| crystal | symmetry | case | theory | result |
|---|---|---|---|---|
| ZrTiGe2 | Pmma | +1.5% shear strain between [010] and [001] | PET-OMat-S (machine-learned potential) | strain energy 0.192 meV per atom; σ_shear 0.228 GPa |
| Na6PBi | P-6m2 | +2.25% biaxial strain in the (0001) plane, other dimensions held | r²SCAN | calculated electronic band gap 0.3 eV |